Computed values

| crystal | system | theory | remark | ²⁷Al quadrupolar coupling constant [MHz] | integrated spin magnetization in the atom's Voronoi volume [electrons] |
|---|---|---|---|---|---|
| sapphire (Al2O3) | Sb atom occupying an Al lattice site, charge +1, spin 1/2, about C3 symmetry, nucleus: Al with 6 O at 1.81 to 1.98 Å, 2.93 Å from the atom with the most spin, mean of 3 alike | PBEsol on HSE06 geometries | this charge is never the stable one | -3.50 | -0.001 |
| 2H-AlN | C atom occupying an Al lattice site, charge -2, spin 1/2, about Cs symmetry, nucleus: Al with 4 N at 1.89 to 1.98 Å and 1 C at 2.13 Å, 2.13 Å from the atom with the most spin, mean of 2 alike | r2SCAN on HSE06 geometries | this charge is never the stable one | -2.54 | 0.011 |